Simulation summary

1. Bi₃TiBa (P6₃/mmc, #194): DFT-PBEsol lowest zone-center optical phonon frequency (negative if imaginary) 36.49 cm^-1
2. InTlSb₄ (P6/mmm, #191): DFT-r2SCAN (remark: doubtful) electronic density of states near the Fermi level (within about 0.4 eV) 0.432 states/eV per atom
3. IrAl₇Pd₈ (P1, #1), two solute atoms near each other: PET-OMAD-S (machine-learned potential) pair binding energy (negative = bound) -0.249 eV
4. L21 GaCu₂Sc (110), 6.5 Å slab: DFT-r2SCAN E_vac − EF 4.07 eV
5. CuNi (101̄0) (P6₃/mmc, #194), 8.6 Å slab: DFT (LDA) electronic density of states near the Fermi level (within about 0.2 eV) 1.102 states/eV per atom, spin polarization near EF -38.57 %, largest atomic spin magnetic moment 0.386 μB
6. Zr2TaSe5Te (Cm), sheet, 1 layer: r2SCAN+D3(BJ) cleaving energy 0.38 J m-2
7. Mo₄Nb₃Ti (Pmmm, #47): DFT-PBEsol electronic density of states near the Fermi level (within about 0.4 eV) 0.943 states/eV per atom, G_VRH 63.13 GPa, VRH-averaged elastic modulus E 172.8 GPa, Voigt-Reuss-Hill Poisson ratio ν_VRH 0.369
8. h-yttrium indium oxide, Hf_Y defect (site 2 of 2), 1-in-6 replacement: r2SCAN+D3(BJ) substitution energy 1.06 eV
9. AlY₂ (001) (Pnma, #62), 9.4 Å slab: DFT-r2SCAN electronic density of states near the Fermi level (within about 0.2 eV) 1.008 states/eV per atom
10. Zr3Ir2AuAl3 (P-62m), (10-10) surface, 6.3 Å film: DFT-PBEsol surface energy γ 2.28 J m-2
11. Mn2Pd5Cu (I4/mmm), Co substituting for Cu, 1 in 4: HISS electronic density of states near the Fermi level (within about 0.4 eV) 0.292 states/eV per atom, spin polarization near EF -16.04 %, net μ_spin per cell 41.38 μB, largest atomic spin magnetic moment 4.567 μB
12. AlGa₃As₂Sb₂ (Pm, #6), Zn_Ga defect (site 3 of 3), 1-in-12 replacement: SCAN+rVV10 (remark: doubtful: it includes the strain energy of another functional's geometry) substitution energy 0.41 eV
13. Sc₃GeTe₂ (C2/c, #15): DFT-HSE06 electronic density of states near the Fermi level (within about 0.4 eV) 0.324 states/eV per atom
14. A15 trichromium silicide, Nb_Cr defect, 1-in-24 replacement: SOGGA electronic density of states near the Fermi level (within about 0.4 eV) 0.680 states/eV per atom
15. antiperovskite La3InN (Pm-3m), C substituting for N, 25% C: r2SCAN+rVV10 electronic density of states near the Fermi level (within about 0.4 eV) 0.473 states/eV per atom
16. CoRuHfSc (110) (P4mm, #99), 6.7 Å slab: DFT-HSE06 (remark: doubtful: it includes the strain energy of another functional's geometry) surface energy γ 2.32 J m-2
17. TiHf₂Ge₂ (P4/mbm, #127), V_Hf (q = 0) defect, calculated in a cell of 30 atoms: optB88-vdW electronic density of states near the Fermi level (within about 0.4 eV) 0.821 states/eV per atom
18. V₂NiF₁₂ (P1̄, #2), v_V (q = 0) defect, vs. pure elements, 45 atoms/cell: rVV10 (remark: doubtful: the run may have ended in a false, metastable or unconverged electronic or spin state) formation enthalpy 17.66 eV
19. zinc telluride, Zr_Zn defect, 1-in-16 replacement: DFT-PBEsol (remark: doubtful: the moment doesn't fit the electron count, so bands are partly filled on this k-mesh) net μ_spin per cell 1.75 μB, largest atomic spin magnetic moment 0.948 μB
20. Zn₃Ca₂ (Immm, #71): TM electronic density of states near the Fermi level (within about 0.4 eV) 0.558 states/eV per atom
21. InAu₄Sc₂Mg (112̄0) (R3̄m, #166), 4.7 Å slab: AM05 calculated band gap 0.00 eV
22. CrNb₂Ta₃C₆ (P3m1, #156), Cr_Ta (q = 0) defect (site 2 of 3), vs. pure elements, 48 atoms/cell: SevenNet-0 (machine-learned potential) formation enthalpy 1.76 eV
23. Ga3PAs2 (C2221), (110) surface, 5.3 Å film: DFT-HSE06 mean NN distance 2.433 Å, minimum nearest-neighbour distance 2.297 Å
24. Fe5Ir (Cmmm), (010) surface, 17.3 Å film: DFT-PBEsol E_vac − EF 3.92 eV